The (100) facet of tetragonal AgIn2AsSe2 (space group I-4m2) (4.3 Å film) was studied in DFT (r2SCAN), where its ionisation energy equals 4.76 eV.
Within rMS-RPBEl, a (001) film of YScSb2 (about 8 Å thick ({110} on the underlying cubic axes), with P for the outermost Sb) is found to have an ionisation energy of 3.47 eV.